DFT results

Within HSE06, the complex formed by an interstitial H atom and an interstitial H atom (H_i–H_i) in α-quartz germania (space group P3_121) (charge +1, spin 1/2, about C1 symmetry, nucleus: Ge with 4 O at 1.74 to 2.19 Å, with the most spin) (remark: this charge is never the stable one; the isotropic part lacks core polarization) is found to have a ⁷³Ge principal hyperfine coupling constant of smallest magnitude of -888 MHz, a ⁷³Ge principal hyperfine coupling constant of intermediate magnitude of -891 MHz and a ⁷³Ge A-tensor eigenvalue of largest magnitude of -933 MHz.
Within HSE06, substitutional W (WGe) in germanium (Ge) (at the measured lattice, charge -1, spin 1/2, about D2d symmetry, nucleus: Ge with 4 Ge at 2.44 to 2.46 Å, 4.01 Å from the atom with the most spin, mean of 8 alike) (remark: the isotropic part lacks core polarization) is found to have a ⁷³Ge principal hyperfine coupling constant of smallest magnitude of -0.76 MHz, a ⁷³Ge principal hyperfine coupling constant of intermediate magnitude of -0.81 MHz and a ⁷³Ge A-tensor eigenvalue of largest magnitude of -1.31 MHz.
The complex formed by Ge on the Ga site and Fe on the Ga site (GeGa–FeGa) in β-gallium(III) oxide (charge +1, spin 5/2, on the Ga site with 4 O at a mean 1.84 Å and the Ga site with 6 O at a mean 2.00 Å, about C1 symmetry, nucleus: Ge with 4 O at 1.75 to 1.77 Å, part of the defect, 3.51 Å from the atom with the most spin) was studied in HSE06 (remark: the isotropic part lacks core polarization), where its ⁷³Ge principal hyperfine coupling constant of smallest magnitude equals -0.23 MHz, its ⁷³Ge principal hyperfine coupling constant of intermediate magnitude equals -0.33 MHz and its ⁷³Ge A-tensor eigenvalue of largest magnitude equals -0.46 MHz.